Simulation summary

[DFT-r2SCAN] amorphous In-Ga-Zn-O (In:Ga:Zn = 1:4:1), O atom (bonded to 1 In and 2 Ga; 2.96 Å from the defect) at an O vacancy (charge 0; the missing O was bonded to 3 Ga; nearest metals Ga at 1.4 Å, Ga at 1.6 Å, Ga at 2.1 Å, Ga at 2.8 Å and Ga at 3.4 Å) (remark: such values missed their lab check; a learned potential made the glass): ¹⁷O C_Q = 5.91 MHz, quadrupole asymmetry parameter η = 0.55
[rev-vdW-DF2] surface reaction MoO(NH2)(ads) → Mo(NH2)(ads) + O(ads) on the Mo/N-terminated (001) plane of β-Mo2N (remark: this method missed its lab check): activation energy (Ea) relative to the adsorbed reactant state = 1.82 eV
[LAK on r2SCAN geometries] amorphous In-Ga-Zn-O (In:Ga:Zn = 2:1:1), In atom (with a share of the trapped electrons; neighbours O at 2.04, 2.08, 2.20 and 2.22 Å; nearest metal Zn at 2.64 Å; 2.11 Å from the defect) at an O vacancy (charge 0; the missing O was bonded to 3 In and 1 Zn; nearest metals Zn at 1.7 Å, In at 2.1 Å, In at 2.1 Å, In at 2.6 Å and In at 3.5 Å) (remark: such values missed their lab check, which had only other elements; a learned potential made the glass): C_Q(¹¹⁵In) = 199 MHz, quadrupole asymmetry parameter η = 0.19
[DFT-HSE06] HZO in Pc, Ga_Hf, polar orthorhombic phase, Hf and Zr in alternate (001) planes, charge 0, spin 1/2, about C1 symmetry, nucleus: Ga with 6 O at 1.98 to 2.05 Å, part of the defect, 2.03 Å from the atom with the most spin (remark: a lower, rearranged state exists): CQ(⁶⁹Ga) = 12.8 MHz, η = 0.66, Voronoi spin population of the atom = -0.009 electrons, net s-electron spin within the atom's projector augmented-wave sphere = -0.005 electrons, spin-up minus spin-down p occupation in the atom's PAW sphere = -0.007 electrons